Calculated properties

With DFT (r2SCAN), we obtain for tetragonal Pt3Ag2Cu7 in No. 115 (remark: doubtful: it includes the strain energy of another functional's geometry) a formation energy per atom of -0.07 eV/atom.